GeSi₇C₈ (#156), -2.25% uniaxial deformation along [0001]; GGA-PBE; volume 11 Å³/atom
ZnMgO₂ (#156), P3m1 ordered phase, 12% dissimilar pairs; PET-OMAD-S (machine-learned potential); energy relative to the P3m1 order with 25% unlike pairs 1.418 meV/atom
InNO₃ (#160), constrained to the AgNO₃ lattice; GGA-PBEsol; bulk modulus 34 GPa
zinc-blende cadmium monosulfide; RPBE; hole mass (harmonic mean over directions) 0.327 m_e [lab value: CdS (phase not stated): hole mass = 0.8 m_e (weighted average)]
CdSnSe₂ (#123); r²SCAN; formation energy -0.5 eV/atom
CuCoTi₂ (#99); EAM (force field) (remark: without LO-TO splitting); highest zone-center phonon 277 cm-1
Al₄Ni₂Ti₃ (#21); GGA-PBEsol; volume 15 Å³/atom
GaIn₂Cu₃O₆ (#164); PBEsol+U; elastic Debye temperature 335.2 K
Sn₃Si (#160); LDA (remark: doubtful); density of states within about 0.2 eV of the Fermi level 0.098 states/eV per atom
Zn₃CdS₂Se₂ (#160), ε_biax = -1.2% in the (112̄0) plane; GGA-PBEsol; lowest optical phonon at the zone centre (negative if imaginary) 35.78 cm⁻¹
Ta₂LaNaO₆ (#123), ε_biax = -2% in the (110) plane; GGA-PBEsol; density of states within about 0.2 eV of the Fermi level 0.250 states/eV per atom; energy relative to the unstrained cell 11.34 meV/atom; mean in-plane stress, positive in tension -7.088 GPa
NiPd₂HfSi₄ (#6); r²SCAN; volume 15 Å³/atom
Al₃Ag (#12), initially C2/m; r²SCAN; computed band gap 0.0 eV
GaIn₂P₂Sb (#44); GGA-PBEsol; lowest optical phonon at the zone centre (negative if imaginary) 59.09 cm⁻¹
MnNiP (Pnma); LAK; magnetic moment 0.9 μB/atom
TiHf₃O₈ (#115); r2SCAN+SOC; computed smallest direct gap 2.725 eV
Cu3Au-type Pt₃Cr; optB88-vdW; density of states within about 0.2 eV of the Fermi level 1.318 states/eV per atom; spin polarisation near the Fermi level 55.10 %; largest spin moment on one atom 2.786 μB [lab value: ordered moment = 2.22 μB (for Cr, 300 K, ordered alloy)]
MgAgN (#194); GGA-PBEsol; formation energy 0.2 eV/atom
In5Al3N4P4 (P3m1), +1% biaxial strain in the (0001) plane; GGA-PBE; volume 19 Å³/atom
PbSi₃CGe₃ (#25), constrained to the SnSi₃CGe₃ lattice; AM05; density of states within about 0.2 eV of the Fermi level 0.246 states/eV per atom
W₃Ta₃N₄ (#99); MACE-MPA-0 (machine-learned potential); bulk modulus 296 GPa
zinc-blende cadmium(II) telluride, +2.4% uniaxial deformation along [001]; Stillinger-Weber (force field); lowest optical phonon at the zone centre (negative if imaginary) 167.0 cm⁻¹
YSc2Al2N5 (R3m), -1% biaxial strain in the (0001) plane; GGA-PBEsol; volume 10 Å³/atom
GaNaF₄ (#119); revPBE; hole mass (harmonic mean over directions) 3.281 m_e